Simulation summary

compound, space group, system, functional, result
SrZn2InAl, "I4mm, tetragonal", -, r²SCAN, formation energy per atom -0.3 eV atom⁻¹
Rb2BeSnTe4, Fddd, 119Sn Mössbauer spectrum, r2SCAN+rVV10, tin isomer shift referenced to SnO2 or CaSnO3 1.73 mm/s; quadrupole splitting ΔE_Q of Sn 0.06 mm/s; V_zz at the Sn nucleus -0.68 ×10²¹ V/m²; EFG asymmetry parameter η at the Sn site 0.63
Ni3IrB2, "C2/m, monoclinic", -, r²SCAN, cell volume per atom 10 Å3/atom
SrLa2Te4, "Cmcm, orthorhombic", -, r2SCAN+rVV10, elastic tensor component C44 11.7 GPa; elastic tensor component C55 12.7 GPa; elastic tensor component C66 25.2 GPa
RbKMnF4, I4mm, -, r2SCAN+U, formation energy per atom -3.0 eV atom⁻¹
LaAg2, "Cmcm, orthorhombic", -, r²SCAN, L* (CIELAB colour) 81; a* 0.00; CIE 1976 b* coordinate 1; C* value in CIELAB color space 1
LiSrPdF6, "C2, monoclinic", -, r²SCAN, electron effective mass for density of states calculations 7.7 mₑ; effective density of states at the conduction band edge at 300 K 5.3e+20 cm^-3; energy separation to the next conduction band of the same spin 4.72 eV; opposite-spin CB edge relative to the overall CB minimum 0.54 eV; hole eff. mass 25 mₑ; hole density-of-states effective mass 17 mₑ
K2CdMnBr6, P21/c, -, r2SCAN+U+rVV10, number of electrons in occupied 3p states per K atom 6.0; occupied K 3p band centre relative to the VBM -12.13 eV; number of electrons in occupied 4d states per Cd atom 10; occupied Cd 4d band centre relative to the VBM -7.58 eV; number of electrons in occupied 3d states per Mn atom 5.2; occupied Mn 3d band centre relative to the VBM -3.25 eV